DFT results

gas-phase EI fragmentation BiF5 + e⁻ → [BiF4]⁺ + F + 2e⁻ by PBE0-D3(BJ)//ωB97X-D3(BJ) (remark: not checked against measurements) -> thermodynamic threshold energy at 0 K 13.72 eV
gas-phase dissociative electron attachment e⁻ + HfCl3(OPh) → HfCl3⁻ + OPh by r²SCAN-D4//ωB97X-D3(BJ) (remark: not checked against measurements) -> thermodynamic threshold energy at 0 K 3.34 eV
the gas-phase dissociative electron attachment e⁻ + SiI(OMe)3 → SiI(OMe)2 + OCH3⁻ by PBE0-D3(BJ)//ωB97X-D3(BJ) (remark: not checked against measurements) -> thermodynamic threshold energy at 0 K 3.42 eV
gas-phase EI fragmentation Hf(O)H2 + e⁻ → [HfH2]⁺ + O + 2e⁻ by r²SCAN-D4//ωB97X-D3(BJ) (remark: not checked against measurements) -> thermodynamic threshold energy at 0 K 15.09 eV
ion-pair production in the gas phase (e + CF2BrI → CF2I⁺ + Br⁻ + e) by CCSD(T)//ωB97X-D3(BJ) (remark: not checked against measurements) -> thermodynamic threshold energy at 0 K 7.48 eV
gas-phase dissociative ionization e⁻ + benzotriazole → C6H4N3⁺ (SMILES c1ccc2c(c1)[N]N=N2) + H + 2 e⁻ by ωB97M-V//ωB97X-D3(BJ) (remark: a ground state's spin is unsure) -> thermodynamic threshold energy at 0 K 13.54 eV
dissociative (e,2e) reaction of gas-phase PtS leading to S⁺ and atomic Pt by r²SCAN-D4//ωB97X-D3(BJ) (remark: not checked against measurements; includes a large, rough spin-orbit shift; a ground state's spin is unsure) -> thermodynamic threshold energy at 0 K 14.87 eV
the gas-phase ion-pair formation e⁻ + RhO(OH)2 → RhO(OH)⁺ + OH⁻ + e⁻ by r²SCAN-D4//ωB97X-D3(BJ) (remark: not checked against measurements) -> thermodynamic threshold energy at 0 K 10.99 eV
the gas-phase dissociative ionization e⁻ + Ba(OH)2 → Ba(OH) + OH⁺ + 2 e⁻ by ωB97M-V//ωB97X-D3(BJ) (remark: not checked against measurements) -> thermodynamic threshold energy at 0 K 17.56 eV
the gas-phase dissociative electron attachment e⁻ + Zr(OEt)3 → Zr(OEt)2⁻ + OEt by PBE0-D3(BJ)//ωB97X-D3(BJ) (remark: not checked against measurements; a structure keeps a stray imaginary mode) -> thermodynamic threshold energy at 0 K 4.47 eV
gas-phase EI fragmentation RuOI2 + e⁻ → [RuOI]⁺ + I + 2e⁻ by CCSD(T)//ωB97X-D3(BJ) (remark: not checked against measurements; some of this molecule's thresholds have a large triples correction; a ground state's spin is unsure) -> thermodynamic threshold energy at 0 K 11.36 eV
gas-phase dissociative electron attachment e⁻ + Sn(SMe)4 → Sn(SMe)3⁻ + SMe by PBE0-D3(BJ)//ωB97X-D3(BJ) (remark: not checked against measurements) -> thermodynamic threshold energy at 0 K -0.07 eV
gas-phase dipolar dissociation e⁻ + IrCl(CO) → IrCl⁻ + CO⁺ + e⁻ by PBE0-D3(BJ)//ωB97X-D3(BJ) (remark: not checked against measurements; a ground state's spin is unsure) -> thermodynamic threshold energy at 0 K 14.97 eV
gas-phase ion-pair formation e⁻ + TaCl5(py) → TaCl5⁻ + pyridine⁺ + e⁻, py: pyridine by r²SCAN-D4//ωB97X-D3(BJ) (remark: not checked against measurements) -> thermodynamic threshold energy at 0 K 7.70 eV
the gas-phase dissociative electron attachment e⁻ + Sb(iPr)Cl2 → Sb(iPr)Cl + Cl⁻ by B2GP-PLYP-D3(BJ)//ωB97X-D3(BJ) (remark: not checked against measurements) -> thermodynamic threshold energy at 0 K -0.07 eV
gas-phase EI fragmentation RuOBr3 + e⁻ → [RuOBr2]⁺ + Br + 2e⁻ by ωB97M-V//ωB97X-D3(BJ) (remark: not checked against measurements) -> thermodynamic threshold energy at 0 K 11.28 eV
gas-phase dissociative ionization e⁻ + SiH(NHtBu) → SiH⁺ + NHtBu + 2 e⁻ by r²SCAN-D4//ωB97X-D3(BJ) (remark: not checked against measurements) -> thermodynamic threshold energy at 0 K 12.34 eV
reaction Mo(C2H4)(CO)3(g) + e⁻ → Mo(C2H4)(CO)2(g) + CO⁺(g) + 2e⁻ by r²SCAN-D4//ωB97X-D3(BJ) (remark: not checked against measurements) -> thermodynamic threshold energy at 0 K 15.99 eV
electron-attachment-induced dissociation of gaseous OsS into S⁻ and a neutral osmium atom by PBE0-D3(BJ)//ωB97X-D3(BJ) (remark: not checked against measurements; includes a large, rough spin-orbit shift) -> thermodynamic threshold energy at 0 K 2.11 eV
the gas-phase dissociative electron attachment e⁻ + La(NH2) → La + NH2⁻ by PBE0-D3(BJ)//ωB97X-D3(BJ) (remark: not checked against measurements; an atom's spin-orbit lowering may be too small) -> thermodynamic threshold energy at 0 K 3.39 eV
gas-phase dissociative ionization e⁻ + CF3CF2CHF2 → n-C3F7 + H⁺ + 2 e⁻, parent molecule: 1,1,1,2,2,3,3-heptafluoropropane by ωB97M-V//ωB97X-D3(BJ) -> thermodynamic threshold energy at 0 K 17.79 eV
gas-phase dissociative ionization e⁻ + ZnCl(NEt2) → ZnCl + NEt2⁺ (rearranged) + 2 e⁻ by PBE0-D3(BJ)//ωB97X-D3(BJ) (remark: not checked against measurements) -> thermodynamic threshold energy at 0 K 7.98 eV
gas-phase dissociative ionization e⁻ + ZnHPh → ZnPh⁺ + H + 2 e⁻ by r²SCAN-D4//ωB97X-D3(BJ) (remark: not checked against measurements) -> thermodynamic threshold energy at 0 K 10.46 eV
gas-phase dissociative ionization e⁻ + iPr-fmd → (CH3)2CHNCH⁺ + NiPr + 2 e⁻, parent molecule: the neutral radical of the N,N'-diisopropylformamidinato ligand by CCSD(T)//ωB97X-D3(BJ) (remark: not checked against measurements) -> thermodynamic threshold energy at 0 K 9.63 eV